Calculated properties

r2SCAN+rVV10 gives LiFeP (space group P4/nmm) a calculated energy band gap of 0.0 eV.